DFT results

We ran r2SCAN+rVV10 on SbSeBr (Pnma, orthorhombic) and found that its volume is 28.9 Å³ per atom.

We ran r2SCAN meta-GGA on GaCo2Sc5 (I4/mcm, tetragonal) and found that its volume is 18.9 Å³ per atom.

When Sc4GeCBi (Cmcm, orthorhombic) is calculated with r2SCAN meta-GGA, the volume is 20.4 Å³ per atom.

We ran r2SCAN+rVV10 on FrZnCmTe3 (Cmcm, orthorhombic) and found that its volume is 37.3 Å³ per atom.

When In2MgSr2 (C2/m, monoclinic) is calculated with r2SCAN meta-GGA, the volume is 33.0 Å³ per atom.

When PuNiK2O6 (I4/mmm, tetragonal) is calculated with r2SCAN+U, the volume is 12.9 Å³ per atom.

We ran r2SCAN+U+rVV10 on VPb2Br6 (R-3, rhombohedral) and found that its volume is 31.2 Å³ per atom.

When BaSrAuGeSi2 (Fmmm) is calculated with r2SCAN meta-GGA, the volume is 25.5 Å³ per atom.

When KYbP2O7·2H2O (P21/c, monoclinic) is calculated with r2SCAN meta-GGA, the volume is 11.7 Å³ per atom.

We ran r2SCAN meta-GGA on Al2Zr5Te2 (Cmce, orthorhombic) and found that its volume is 21.9 Å³ per atom.

We ran r2SCAN meta-GGA on Sc2MgIn3 (Cmmm) and found that its volume is 22.2 Å³ per atom.

When Ba5Pd6 (Cmmm) is calculated with r2SCAN meta-GGA, the volume is 29.3 Å³ per atom.

When Hf3NiRh2Ga3 (P-62m) is calculated with r2SCAN meta-GGA, the volume is 16.1 Å³ per atom.

We ran r2SCAN meta-GGA on ThLiAsO (P4/nmm, tetragonal) and found that its volume is 17.7 Å³ per atom.

We ran r2SCAN+rVV10 on NpCaCsBr6 (P-31c, trigonal) and found that its volume is 40.9 Å³ per atom.

We ran r2SCAN meta-GGA on Pt2Y3La2 (C2/m, monoclinic) and found that its volume is 28.7 Å³ per atom.